## initially bare anatase TiO2(101), after replacing 7.8 O per nm² by S, 1.16 nm² cell
r²SCAN+rVV10 results
remark: from a provisional projection
⟨ICOHP⟩ of S–Ti bonds, added S bound to 2 Ti: -4.22 eV
ICOBI-derived mean bond order of S–Ti bonds formed by added S having 2 Ti in the first coordination shell: 1.01